First-principles data

formula & symmetry & system & method & remark & result \\
\hline
ScSbTe3 & C2 & - & LDA & doubtful: the gap is so narrow that the bands may be inverted & hole eff. mass (directional harmonic avg.) 0.614 m0 \\
Hf₂ZrTiS₈ & No. 10 & - & PBE+D3(BJ) & - & hole eff. mass (directional harmonic avg.) 0.581 m0; G_VRH 28.99 GPa; modulus of elasticity (Hill average) 70.17 GPa; Poisson's ratio from the Hill-averaged bulk and shear moduli 0.210 \\
Mg5S4Se & Cm & - & WC & doubtful & hole eff. mass (directional harmonic avg.) 0.954 m0 \\
GeSi₂ & No. 74 & at a pressure of 3 GPa & LDA & - & hole eff. mass (directional harmonic avg.) 0.187 m0 \\
SnSi₂O₆ & No. 5 & - & PBEsol & doubtful & hole eff. mass (directional harmonic avg.) 3.024 m0 \\
WMoSe₂Te₂ & No. 156 & under uniaxial strain of -0.75% in the [11-20] direction & rev-vdW-DF2 & - & hole eff. mass (directional harmonic avg.) 1.214 m0; strain energy 0.632 meV/atom; longitudinal stress in uniaxial tension (+) or compression (−) -1.129 GPa \\
HfZrS₃Se & No. 156 & - & PBE+D3(BJ) & - & hole eff. mass (directional harmonic avg.) 0.293 m0; G_VRH 27.79 GPa; modulus of elasticity (Hill average) 67.42 GPa; stiffness matrix element C11 135.3 GPa; stiffness matrix element C12 26.40 GPa \\
Sc₂In₂AlN₅ & No. 160 & - & PBEsol & - & hole eff. mass (directional harmonic avg.) 0.562 m0 \\